Calculated properties

Q: What does scalar-relativistic CCSD(T) give for an isolated pair of neutral Tc and Hf atoms (lowest electronic state found, relative to the separate atoms) (remark: not checked against measurements)?
A: The interatomic potential at 0.9 Å is 350.5 eV and the interatomic potential at 1 Å is 206.8 eV.